First-principles data

According to DFT-HSE06, a neutral vacancy on the Ru sublattice (site 2 of 7) in Ti$_{3}$Ta$_{2}$Nb$_{2}$Ru$_{7}$ [Pm] (28-site supercell) has a D(E) averaged from about 0.4 eV below to about 0.4 eV above E$_{F}$ of 0.401 states/eV per atom. According to r2SCAN+rVV10, ZrIBr2 [Cmcm] (remark: doubtful: the cell's symmetry or starting geometry may have kept it from a lower structure) has a D(E) averaged from about 0.4 eV below to about 0.4 eV above E$_{F}$ of 0.560 states/eV per atom. At the DFT-PBEsol level, a neutral Si vacancy (next to 1 Mo, 5 Si and 4 W) in TaWMoSi6 [I4mm] (36-atom cell) shows a D(E) averaged from about 0.4 eV below to about 0.4 eV above E$_{F}$ of 0.315 states/eV per atom. At the MS-PBEl level, barium ruthenium trioxide [Imma] shows a D(E) averaged from about 0.4 eV below to about 0.4 eV above E$_{F}$ of 0.366 states/eV per atom, a spin polarization near the Fermi level of -27.51 % and a maximum site-projected spin moment of 1.287 Bohr magnetons. At the DFT (LDA) level, ScZrSi [P31m] shows a D(E) averaged from about 0.4 eV below to about 0.4 eV above E$_{F}$ of 1.107 states/eV per atom. According to r2SCAN+rVV10, Hf$_{3}$RhCo$_{2}$Al$_{3}$ [P31m] has a D(E) averaged from about 0.4 eV below to about 0.4 eV above E$_{F}$ of 0.628 states/eV per atom. According to DFT (LDA), Pd replacing Ru in Ca$_{2}$RuIr$_{3}$Si$_{4}$ [P$\bar{4}$m2] (1 out of 4) has a D(E) averaged from about 0.4 eV below to about 0.4 eV above E$_{F}$ of 0.461 states/eV per atom. At the MS-PBEl level, Co replacing Al (site 3 of 3) in h-TiAl$_{2}$ (1 out of 24) shows a D(E) averaged from about 0.4 eV below to about 0.4 eV above E$_{F}$ of 0.530 states/eV per atom. At the DFT-HSE06 level, Zr replacing Ta in MgTaNi$_{2}$ [P4/mmm] (1 out of 8) shows a D(E) averaged from about 0.4 eV below to about 0.4 eV above E$_{F}$ of 0.371 states/eV per atom. At the EV93 level, Mo$_{3}$RuGe$_{4}$ [R3] shows a D(E) averaged from about 0.4 eV below to about 0.4 eV above E$_{F}$ of 0.750 states/eV per atom. At the TM level, a neutral vacancy on the Si sublattice (next to 3 Zn) in La$_{2}$AuZnSi$_{2}$ [P$\bar{6}$m2] (24-site supercell) shows a D(E) averaged from about 0.4 eV below to about 0.4 eV above E$_{F}$ of 0.758 states/eV per atom. According to DFT-PBEsol, V3Mo8 [C2/m] has a D(E) averaged from about 0.4 eV below to about 0.4 eV above E$_{F}$ of 0.571 states/eV per atom, a Hill-averaged shear modulus G$_{H}$ of 110.4 GPa, a Young's modulus E in the Hill approximation of 290.3 GPa, a Poisson's ratio ν$_{H}$ in the Hill approximation of 0.314, a polycrystalline longitudinal elastic wave velocity v$_{l}$ of 6.553 km s⁻¹ and a S-wave velocity of the polycrystalline material of 3.410 km s⁻¹. At the N12 level, C replacing N in Hf$_{2}$ZrN [Cmmm] (1 out of 9) shows a D(E) averaged from about 0.4 eV below to about 0.4 eV above E$_{F}$ of 0.560 states/eV per atom. According to DFT (LDA), a neutral vacancy on the Nb sublattice in NbNi$_{2}$ [I4/mmm] (27-site supercell) has a D(E) averaged from about 0.4 eV below to about 0.4 eV above E$_{F}$ of 0.879 states/eV per atom. At the DFT-r2SCAN level, Zr$_{4}$Nb$_{4}$BiSb$_{3}$ [Amm2] shows a D(E) averaged from about 0.4 eV below to about 0.4 eV above E$_{F}$ of 0.508 states/eV per atom, a Hill-averaged shear modulus G$_{H}$ of 39.71 GPa, a Young's modulus E in the Hill approximation of 108.0 GPa, an enthalpy of mixing ΔH$_{mix}$ from the I4/mmm end members ZrNbSb and ZrNbBi of 4.549 meV per atom, a Poisson's ratio ν$_{H}$ in the Hill approximation of 0.360 and a polycrystalline longitudinal elastic wave velocity v$_{l}$ of 4.642 km s⁻¹. At the optB88-vdW level, a neutral Sn vacancy (next to 3 Ge and 1 Sn) in Sn2GeSi [Cm] (24-atom cell) shows a D(E) averaged from about 0.4 eV below to about 0.4 eV above E$_{F}$ of 0.192 states/eV per atom. According to DFT-r2SCAN, neutral Ga on the Zn site in BaZnGa [Pnma] (24-site supercell) has a D(E) averaged from about 0.4 eV below to about 0.4 eV above E$_{F}$ of 0.595 states/eV per atom. At the DFT (LDA) level, Mn$_{2}$Co$_{4}$Au$_{2}$N [I4/mmm] shows a D(E) averaged from about 0.4 eV below to about 0.4 eV above E$_{F}$ of 1.002 states/eV per atom, a spin polarization near the Fermi level of -9.14 % and a maximum site-projected spin moment of 2.657 Bohr magnetons. At the DFT-r2SCAN level, a neutral vacancy on the Sc sublattice (site 1 of 2) in Sc$_{3}$Mn$_{2}$PdGe$_{3}$ [Amm2] (36-site supercell) (remark: not the ground state) shows a D(E) averaged from about 0.4 eV below to about 0.4 eV above E$_{F}$ of 0.514 states/eV per atom, a spin polarization near the Fermi level of -7.93 %, a net magnetic moment of the simulation cell (spin only) of 29.52 Bohr magnetons and a maximum site-projected spin moment of 3.798 Bohr magnetons. At the rMGGAC level, Ag replacing Pt (site 1 of 3) in Ba$_{2}$Pt$_{4}$Ga$_{3}$Sb [C222] (1 out of 12) shows a D(E) averaged from about 0.4 eV below to about 0.4 eV above E$_{F}$ of 0.379 states/eV per atom. According to DFT-PBEsol, Fe$_{14}$AlSi [P4/mmm] has a D(E) averaged from about 0.4 eV below to about 0.4 eV above E$_{F}$ of 1.000 states/eV per atom, a spin polarization near the Fermi level of 11.98 % and a maximum site-projected spin moment of 2.340 Bohr magnetons. According to DFT-HSE06, Ir replacing Si in ZrNi$_{2}$Si$_{2}$ [I4/mmm] (1 out of 10) has a D(E) averaged from about 0.4 eV below to about 0.4 eV above E$_{F}$ of 0.410 states/eV per atom. At the WC level, Sn$_{4}$Si$_{2}$Ge$_{5}$N [Amm2] (long dopant–dopant distance) shows a D(E) averaged from about 0.4 eV below to about 0.4 eV above E$_{F}$ of 0.178 states/eV per atom. At the DFT-HSE06 level, a neutral Ni self-interstitial in SrMg$_{11}$Ni [P$\bar{1}$] (26-site supercell) shows a D(E) averaged from about 0.4 eV below to about 0.4 eV above E$_{F}$ of 0.401 states/eV per atom. According to DFT-HSE06, Ta$_{2}$NbWSi$_{8}$ [P2/m] has a D(E) averaged from about 0.4 eV below to about 0.4 eV above E$_{F}$ of 0.211 states/eV per atom. At the DFT-PBEsol level, In substituting for Au in L10 AuCu [P4/mmm] (1 in 16) shows a D(E) averaged from about 0.4 eV below to about 0.4 eV above E$_{F}$ of 0.303 states/eV per atom. According to r2SCAN+rVV10, Pd replacing Cu (site 2 of 5) in Ag$_{4}$Cu$_{5}$ [Cm] (1 out of 20) has a D(E) averaged from about 0.4 eV below to about 0.4 eV above E$_{F}$ of 0.287 states/eV per atom. At the rev-vdW-DF2 level, CrMnAs [P4/nmm] shows a D(E) averaged from about 0.4 eV below to about 0.4 eV above E$_{F}$ of 0.946 states/eV per atom and a maximum site-projected spin moment of 2.585 Bohr magnetons. When CrMnAs (Cu2Sb type, P4/nmm) is measured, the ordered moment is 3.14 μB (for Mn, M(II) site, mainly Mn). At the DFT-PBEsol level, a neutral Ag vacancy in Sr2Au3Ag [Cm] (24-atom cell) shows a D(E) averaged from about 0.4 eV below to about 0.4 eV above E$_{F}$ of 0.333 states/eV per atom. At the HSE12 level, HfNiCuIn [F$\bar{4}$3m] shows a D(E) averaged from about 0.4 eV below to about 0.4 eV above E$_{F}$ of 0.234 states/eV per atom. At the DFT-HSE06 level, a neutral Sc vacancy (site 2 of 2) in Sc3SeS2 [Immm] (30-atom cell) shows a D(E) averaged from about 0.4 eV below to about 0.4 eV above E$_{F}$ of 0.362 states/eV per atom. At the DFT-PBEsol level, Mg$_{2}$Al$_{3}$B$_{10}$ [P6/mmm] shows a D(E) averaged from about 0.4 eV below to about 0.4 eV above E$_{F}$ of 0.103 states/eV per atom, a Hill-averaged shear modulus G$_{H}$ of 120.2 GPa, a Young's modulus E in the Hill approximation of 294.8 GPa, an elastic stiffness constant C$_{11}$ of 559.4 GPa, an elastic stiffness constant C$_{12}$ of 88.21 GPa and an elastic stiffness constant C$_{13}$ of -12.13 GPa.